Simulation summary

Q: What does DFT-LDA give for B6N2P2SbAs (space group P1)?
A: The directionally averaged hole effective mass (harmonic mean) is 0.445 mₑ.

Task: estimate the r2SCAN meta-GGA result for AlGeP (space group P3m1).
Answer: directionally averaged hole effective mass (harmonic mean) 0.183 mₑ

Q: What does HSE06+D3(BJ) give for Sc3BrCl2I6 (space group Cm) (remark: doubtful)?
A: The directionally averaged hole effective mass (harmonic mean) is 1.730 mₑ.

Q: What does HISS give for HfVSi2O7 (space group C2) (remark: doubtful)?
A: The directionally averaged hole effective mass (harmonic mean) is 6.471 mₑ.

Task: estimate the TASK result for Na2BiIO6 (space group Fm-3m).
Answer: directionally averaged hole effective mass (harmonic mean) 0.552 mₑ

Q: What does r2SCAN meta-GGA give for KSnSe3 (space group P-1)?
A: The directionally averaged hole effective mass (harmonic mean) is 1.225 mₑ and the highest Γ-point phonon frequency of the simulation cell is 245.9 1/cm.

Q: What does DFT-LDA give for potassium gold copper telluride (K2AuCuTe2) (space group C2/m)?
A: The directionally averaged hole effective mass (harmonic mean) is 0.357 mₑ.

Task: estimate the DFT-LDA result for GaAl2SbAs2 (space group Imm2).
Answer: directionally averaged hole effective mass (harmonic mean) 0.175 mₑ, VRH shear modulus G 38.02 GPa, polycrystalline Young's modulus (Hill) 96.34 GPa, VRH Poisson's ratio 0.267 and empirically predicted hardness HV 5.742 GPa

Q: What does SCAN give for Os4Si3Ge (space group R3)?
A: The directionally averaged hole effective mass (harmonic mean) is 0.812 mₑ.

Q: What does HLE17 give for Ga2Al2As3Bi (space group Cmm2)?
A: The directionally averaged hole effective mass (harmonic mean) is 0.081 mₑ.

Q: What does HSE06 hybrid DFT give for Cu2CaSnSSe3 (space group Cm) (remark: doubtful)?
A: The directionally averaged hole effective mass (harmonic mean) is 0.616 mₑ.

Q: What does GGA-PBEsol give for thallium magnesium gallium chloride (TlMgGaCl6) (space group P312)?
A: The directionally averaged hole effective mass (harmonic mean) is 0.693 mₑ, the VRH shear modulus G is 9.39 GPa, the polycrystalline Young's modulus (Hill) is 24.77 GPa, the stiffness matrix element C11 is 46.05 GPa and the stiffness matrix element C12 is 21.18 GPa.

Task: estimate the r2SCAN meta-GGA result for GaAlB2AsP3 (space group Pm).
Answer: directionally averaged hole effective mass (harmonic mean) 0.264 mₑ, highest Γ-point phonon frequency of the simulation cell 713.9 1/cm and ΔH_mix relative to GaAlB2P4 (Pm) and GaAlB2As4 (Pm) -31.75 meV per atom

Task: estimate the mBJ result for NaCa2BiO (space group P4/mmm).
Answer: directionally averaged hole effective mass (harmonic mean) 0.260 mₑ

Task: estimate the HISS result for La2Al2Se3S (space group Pm).
Answer: directionally averaged hole effective mass (harmonic mean) 0.537 mₑ, VRH shear modulus G 42.15 GPa, polycrystalline Young's modulus (Hill) 101.2 GPa, highest Γ-point phonon frequency of the simulation cell 369.9 1/cm, VRH Poisson's ratio 0.201 and aggregate compressional wave velocity VP 4.608 km s⁻¹

Task: estimate the r2SCAN meta-GGA result for wolframite-type GaTaO4 (remark: doubtful).
Answer: directionally averaged hole effective mass (harmonic mean) 2.115 mₑ